Computed values

formula; system; theory; remark; result
the gas-phase dissociation CoCl2(C2H4) → CoCl2 + C2H4; -; CCSD(T)//ωB97X-D3(BJ); not checked against measurements; bond strength (BDE, 0 K) 0.58 eV
gallium(III) nitride (GaN); Ru interstitial (Ru_i), net spin moment: 0 μB for charge +2, 1 μB for charge +1; DD-r2SCAN; "one charge is never the lowest (negative U); from an extrapolated curve; such barriers missed their lab check, and real ones can be far lower"; classical electron trapping barrier from configuration-coordinate potential energy curves, defect charge +2 before capture 0.00 eV